crystal & case & method & rise of the TiO (at 167.54 fs) [Å] \\
\hline
surface obtained by adding 1.4 O atoms per nm² to the bare (100) face of TiN & recoil ejection of TiO from the surface, single trajectory, recoil energy 7.891 eV, whole TiO group kicked along the outward surface normal, 5 Ti–N bonds to the surface, group's Ti atom 1.66 Å below the topmost atom, 0.71 nm² cell, 0 K & r²SCAN molecular dynamics & 3.50 \\